Simulation summary

| formula | case | theory | length of the newly formed C-In bond in the product [angstrom] | length of the newly formed Al-N bond in the product [angstrom] |
|---|---|---|---|---|
| otherwise unpassivated InN(101̄0) surface | reaction Al(CH3)2* → AlCH3* + CH3* (decomposition of an adsorbed fragment; the group's CH3 moves to a surface In atom that is three or more bonds from its site, and its Al atom bonds to a surface N atom that is two bonds from its site) at two bonded surface atoms (In-H and N-Al(CH3)2), 1.61 nm² cell | r²SCAN+rVV10 | 2.17 | 1.87 |